Cu2TlGaS4 in I-4
functional: LDA
remark: without LO-TO splitting
top zone-centre optical mode: 336 cm^-1

Zr3V2N5 in Immm
functional: MACE-MPA-0 (machine-learned potential)
remark: without LO-TO splitting
top zone-centre optical mode: 543 cm^-1

ScBCO, sheet
functional: SevenNet-l3i5 (machine-learned potential)
remark: without LO-TO splitting
top zone-centre optical mode: 837 cm^-1

In2Al3NAs4 in Cm
functional: PBE
remark: without LO-TO splitting
top zone-centre optical mode: 645 cm^-1

HfGeO4 in Cmmm
functional: PBE
remark: without LO-TO splitting
top zone-centre optical mode: 763 cm^-1

Nb2C in P-3m1, biaxially strained by +1% in the (0001) plane, cell otherwise fixed
functional: r2SCAN
remark: without LO-TO splitting
top zone-centre optical mode: 597 cm^-1

GeTiO3 in Pm-3m
functional: PBE
remark: without LO-TO splitting
top zone-centre optical mode: 543 cm^-1

Au3Br2I in I4/mmm
functional: MACE-MPA-0 (machine-learned potential)
remark: doubtful: it relaxed to a cell whose proportions differ from the given one's by over 8%; without LO-TO splitting
top zone-centre optical mode: 133 cm^-1

GeSb2Te4, ultrathin sheet
functional: SevenNet-0 (machine-learned potential)
remark: without LO-TO splitting
top zone-centre optical mode: 167 cm^-1

Ag2FBr in P4/mmm
functional: PET-MAD-S 1.6 (machine-learned potential)
remark: without LO-TO splitting
top zone-centre optical mode: 205 cm^-1

CdZn2 in P6/mmm
functional: r2SCAN
remark: without LO-TO splitting
top zone-centre optical mode: 187 cm^-1

tetragonal HfO2, (001) plane strained biaxially by +1%
functional: PBE
remark: without LO-TO splitting
top zone-centre optical mode: 637 cm^-1
observed: unstrained HfO2 (monoclinic, P21/c): highest zone-centre phonon 774 cm⁻¹ (highest Raman-active mode, Raman spectroscopy)